MACE-MPA-0 (machine-learned potential) gives Ac4Ag4O4SeS3 (I4mm, No. 107) a bulk modulus K of 73 GPa.
PET-MAD-S 1.6 (machine-learned potential) predicts that Y4AsP2Sb (Cmmm, No. 65) has a bulk modulus K of 74 GPa.